Simulation summary

D022 titanium trialuminide, hafnium on the titanium site, substituted fraction x = 1/9 | r2SCAN+rVV10 (remark: doubtful: it includes the strain energy of another functional's geometry) | substitutional energy 0.15 eV
HfSSe (#11), chlorine on the sulfur site, substituted fraction x = 1/8 | r2SCAN+D3(BJ) | substitutional energy 0.09 eV